DFT results

compound & symmetry & functional & net magnetic moment μ [μB/atom] \\
\hline
HfRh & Pm-3m & BEEF-vdW & 0.00 \\